First-principles data

DFT-HSE06 predicts that the (110) surface of tetragonal GaBi2 in I4/mmm, #139 (13.2 Å film) has a theoretical band gap of 0.00 eV.
HLE17 gives a sheet of ZnMoF6 in C2/m (2 layers) a largest spin moment on one atom of 1.797 μB.
PBEsol+DMFT gives hexagonal Ni3Fe in P63/mmc, #194 a largest lasting moment of a d shell in the paramagnet of 2.473 μB and a largest instantaneous moment of a d shell of 2.718 μB.
DD-PBE0 gives Si substituting for O in cubic BaZrO3 in Pm-3m (8.33% Si) a theoretical gap between filled and empty levels of 1.844 eV, a net spin moment of the cell of 2 μB and a largest spin moment on one atom of 0.483 μB.
LAK predicts that orthorhombic Sc4SbP2S in Cmmm, #65 has a theoretical band gap of 0.00 eV.
DFT (LDA) predicts that a sheet of SnGeSe2 has an ionization energy of 4.52 eV.
DFT-r2SCAN predicts that the (100) surface of orthorhombic Ag2SnSTe2 in Cmc21, #36 (13.2 Å film) has an ionization energy of 5.13 eV.
HSE03 gives CuAu-type NbIr a density of states within about 0.4 eV of the Fermi level of 0.720 states/eV per atom.
EAM (force field) gives rhombohedral CoAg2Cu in R3m, #160 (remark: without LO-TO splitting) a highest zone-center phonon of 252 cm⁻¹.
DFT-r2SCAN gives a palladium substitutional on scandium in rock-salt scandium(III) nitride (1 in 16) a substitution energy of 6.56 eV.
DFT-r2SCAN predicts that the (110) surface of monoclinic Mg2Sc2MnS6 in C2/m, #12 (15.7 Å film) has a largest spin moment on one atom of 4.446 μB.
GW (G0W0 from r²SCAN) predicts that a neutral phosphorus-on-arsenic antisite (next to 1 Al and 3 Ga) in trigonal Ga2AlP2As in P3m1, #156 (36-atom cell) has a theoretical widest gap near the Fermi level of 2.050 eV and a theoretical gap between filled and empty levels of 2.050 eV.
DFT-r2SCAN predicts that the (11-20) surface of rhombohedral CsBiSTe in R3m, #160 (10.9 Å film) has an ionization energy of 4.11 eV.
mBEEF gives a neutral bismuth-on-tin antisite (site 1 of 2) in monoclinic LiSn2BiSe4 in P2/m, #10 (32-atom cell, from the pure elements) (remark: doubtful: it includes the strain energy of another functional's geometry) a formation energy of 0.54 eV.
PET-OMat-S (machine-learned potential) gives Ni substituting for Ti (next to 9 Pd and 5 Ti) in Ti3Pd5 in P4/mmm (1 in 12) a substitution energy of 0.93 eV.
SevenNet-l3i5 (machine-learned potential) predicts that the (100) surface of Y4CSn2 in I4/mmm (11.8 Å film) has a surface energy of 0.88 J/m².